Relaxed structures from a DFT study of interstitial O at the coincidence interface of C54 TiSi2(001) with Ta-terminated WC-type TaN(0001)

They can include metastable forms and reference structures, such as a clean host or a free molecule. Learned potentials proposed many of the starting structures, and made any amorphous part.

A slab (N57OSi84Ta76Ti42), relaxed in r2SCAN with the first 59 atoms held:
260
Lattice="11.873 4.1324 0 2.3153 12.3972 0 0 0 34.83" pbc="T T F"
N 11.844 4.145 13.745
N 8.96 4.377 13.738
N 6.085 4.59 13.733
N 10.556 6.762 13.746
N 7.686 6.989 13.722
N 4.837 7.207 13.717
N 1.982 7.398 13.747
N 12.201 9.172 13.735
N 6.466 9.595 13.705
N 3.54 9.807 13.711
N 9.671 14.342 13.713
N 4.454 2.196 13.775
N 1.575 2.393 13.783
N 3.201 4.788 13.755
N 9.325 9.377 13.777
N 10.945 11.767 13.788
N 8.063 11.978 13.762
N 5.159 12.203 13.761
N 12.563 14.166 13.763
Ta 7.452 3.585 15.12
Ta 4.952 8.907 15.101
Ta 4.6 3.892 15.247
Ta 1.677 4.059 15.21
Ta 11.893 5.793 15.221
Ta 8.993 6.063 15.205
Ta 6.201 6.26 15.228
Ta 3.402 6.442 15.21
Ta 10.73 8.451 15.205
Ta 7.803 8.623 15.22
Ta 2.095 9.028 15.248
Ta 12.369 10.837 15.216
Ta 6.556 11.261 15.179
Ta 3.634 11.432 15.209
Ta 11.091 13.462 15.218
Ta 8.157 13.649 15.183
Ta 2.965 1.464 15.34
Ta 9.436 11.041 15.331
Ta 12.641 15.888 15.252
Si 10.111 5.504 17.448
Si 2.297 7.098 17.423
Si 11.968 9.564 17.449
Si 7.32 9.838 17.435
Si 5.025 10.939 17.399
Si 9.688 13.972 17.405
Si 5.088 2.686 17.46
Si 5.08 5.472 17.479
Si 7.348 7.04 17.46
Si 12.4 7.008 17.458
Ti 7.539 4.386 17.619
Ti 4.884 8.118 17.614
Si 2.646 9.87 17.597
Si 12.076 15.005 17.581
Ti 2.792 4.176 17.679
Ti 9.619 8.371 17.657
Ti 11.904 12.332 17.666
Ti 2.766 12.532 17.655
Ti 7.364 12.45 17.655
Si 2.771 1.491 17.88
Si 9.625 11.016 17.877
Ta 2.973 1.469 6.51
Ta 7.47 3.642 6.503
Ta 4.588 3.86 6.507
Ta 1.707 4.078 6.51
Ta 11.966 5.819 6.509
Ta 9.086 6.036 6.504
Ta 6.204 6.253 6.501
Ta 3.323 6.47 6.504
Ta 10.701 8.429 6.508
Ta 7.821 8.647 6.503
Ta 4.939 8.864 6.5
Ta 2.058 9.081 6.504
Ta 12.316 10.82 6.508
Ta 9.436 11.039 6.509
Ta 6.555 11.258 6.506
Ta 3.674 11.475 6.506
Ta 11.05 13.43 6.507
Ta 8.169 13.648 6.508
Ta 12.666 15.823 6.506
N 4.471 2.192 7.983
N 1.591 2.411 7.985
N 11.849 4.152 7.981
N 8.969 4.368 7.977
N 6.086 4.585 7.977
N 3.206 4.802 7.981
N 10.585 6.762 7.981
N 7.704 6.979 7.975
N 4.822 7.195 7.974
N 1.941 7.413 7.979
N 12.2 9.153 7.983
N 9.32 9.373 7.981
N 6.439 9.59 7.975
N 3.556 9.807 7.976
N 10.934 11.763 7.983
N 8.055 11.981 7.982
N 5.172 12.2 7.981
N 12.549 14.155 7.98
N 9.668 14.371 7.98
Ta 2.971 1.469 9.411
Ta 7.468 3.642 9.397
Ta 4.586 3.859 9.404
Ta 1.706 4.077 9.408
Ta 11.964 5.819 9.407
Ta 9.084 6.036 9.399
Ta 6.204 6.253 9.395
Ta 3.322 6.469 9.399
Ta 10.7 8.429 9.405
Ta 7.821 8.647 9.398
Ta 4.939 8.864 9.392
Ta 2.058 9.08 9.4
Ta 12.316 10.82 9.406
Ta 9.436 11.039 9.409
Ta 6.554 11.258 9.401
Ta 3.672 11.475 9.402
Ta 11.05 13.429 9.404
Ta 8.168 13.647 9.404
Ta 12.665 15.823 9.402
N 4.823 7.195 10.845
N 6.442 9.592 10.847
N 3.555 9.808 10.849
N 4.466 2.191 10.867
N 1.59 2.409 10.869
N 11.846 4.152 10.86
N 8.968 4.368 10.852
N 6.084 4.584 10.852
N 3.205 4.799 10.859
N 10.582 6.762 10.859
N 7.703 6.98 10.851
N 1.944 7.412 10.858
N 12.2 9.154 10.862
N 9.322 9.376 10.861
N 10.935 11.761 10.865
N 8.057 11.98 10.861
N 5.171 12.204 10.863
N 12.551 14.155 10.86
N 9.668 14.368 10.855
Ta 2.965 1.468 12.334
Ta 7.467 3.639 12.291
Ta 4.583 3.855 12.313
Ta 1.704 4.075 12.317
Ta 11.957 5.819 12.316
Ta 9.082 6.037 12.303
Ta 6.2 6.252 12.294
Ta 3.327 6.464 12.304
Ta 10.699 8.433 12.312
Ta 7.825 8.654 12.299
Ta 4.942 8.866 12.282
Ta 2.059 9.081 12.308
Ta 12.321 10.821 12.314
Ta 9.443 11.039 12.332
Ta 6.557 11.261 12.303
Ta 3.67 11.477 12.304
Ta 11.054 13.424 12.311
Ta 8.168 13.643 12.307
Ta 12.662 15.821 12.311
Ti 3.792 6.251 19.606
Ti 8.613 6.255 19.615
Si 8.685 3.51 19.708
Si 6.182 4.846 19.686
Si 10.97 4.84 19.724
Si 1.405 4.877 19.693
Si 11 7.625 19.683
Si 6.232 7.657 19.689
Si 3.727 8.995 19.703
Ti 6.154 10.38 19.694
Si 13.296 11.805 19.72
Ti 8.564 14.518 19.717
Ti 1.461 2.144 19.804
Si 3.915 3.472 19.772
Si 8.487 9.032 19.77
Ti 10.944 10.359 19.808
Si 3.857 11.782 19.797
Si 8.534 11.793 19.835
Si 6.192 13.1 19.829
Si 10.865 13.12 19.819
Ti 13.3 14.521 19.776
Si 3.798 4.881 21.816
Si 8.553 4.877 21.833
Ti 6.207 6.249 21.838
Si 3.845 7.623 21.807
Si 8.609 7.627 21.826
Si 6.131 8.977 21.841
Si 1.451 0.721 21.902
Ti 3.861 2.124 21.904
Si 1.503 3.547 21.895
Si 6.287 3.531 21.866
Ti 1.421 6.258 21.859
Ti 10.975 6.25 21.871
Si 10.894 8.958 21.907
Ti 3.787 10.363 21.884
Ti 8.552 10.368 21.923
Si 6.202 11.742 21.898
Si 10.944 11.78 21.926
Si 8.523 13.147 21.925
Si 13.26 13.12 21.868
Ti 10.921 14.548 21.897
Si 13.322 15.912 21.889
Si 2.658 5.561 23.944
Si 4.975 6.932 23.945
Si 0.293 1.427 24.044
Si 2.607 2.765 23.994
Si 7.364 2.811 24.044
Ti 5.006 4.181 23.972
Ti 9.771 4.184 23.99
Si 7.434 5.559 23.998
Si 9.736 6.985 23.979
Ti 2.629 8.327 23.955
Ti 7.379 8.316 23.967
Ti 12.145 8.311 24.021
Si 5.031 9.704 23.98
Si 12.094 11.04 24.035
Si 2.567 11.087 24.026
Si 7.339 11.069 24.011
Ti 4.986 12.448 24.016
Si 12.155 13.808 23.993
Si 7.397 13.864 24.023
Si 9.805 9.699 24.06
Ti 9.735 12.464 24.067
Si 9.726 5.641 26.038
Si 2.635 6.932 26.022
Ti 2.661 4.197 26.082
Si 5.05 5.58 26.072
Si 12.272 6.921 26.118
Si 7.319 6.954 26.097
Ti 4.968 8.315 26.115
Si 2.603 9.707 26.11
Si 7.383 9.703 26.118
Si 4.92 11.048 26.135
Ti 7.38 12.45 26.139
Si 12.031 15.078 26.088
Si 2.734 1.41 26.155
Si 4.995 2.84 26.158
Ti 9.787 8.282 26.243
Si 12.154 9.639 26.207
Si 9.667 11.052 26.197
Ti 12.061 12.401 26.182
Ti 2.557 12.472 26.243
Ti 7.463 4.195 26.255
Si 9.763 13.889 26.267
Si 9.876 4.195 28.026
Si 11.004 6.466 28.072
Si 1.502 7.306 28.096
Ti 3.834 6.354 28.17
Si 6.255 7.639 28.201
Si 3.603 9.014 28.228
Si 8.4 9.069 28.244
Ti 1.663 2.138 28.295
Si 3.812 3.72 28.283
Si 1.453 4.777 28.333
Si 6.003 5.012 28.266
Ti 8.441 6.269 28.258
Ti 6.114 10.297 28.258
Ti 10.893 10.306 28.253
Si 3.899 11.665 28.26
Si 6.148 12.92 28.315
Ti 13.162 14.309 28.315
Ti 8.361 14.496 28.317
Si 8.439 11.717 28.39
Si 10.639 12.949 28.452
Si 7.771 3.801 29.095
O 11.805 13.64 29.424
